{"formula": "K1 P1 Pd1 S4", "sg": "P4₂/mnm", "xc": "r²SCAN+rVV10", "electron eff. mass (ab plane) [m_e]": 0.59, "electron effective mass along the c axis [m_e]": 3.0}
{"formula": "C₁₀H₄Cl₆N₂", "sg": "C2/c", "xc": "r²SCAN+rVV10", "electron effective mass me* at 6° from c [m_e]": 4.8, "effective mass of conduction electrons along a direction inclined 6° to the reciprocal lattice vector a* [m_e]": 21, "electron effective mass along the b axis [m_e]": 22}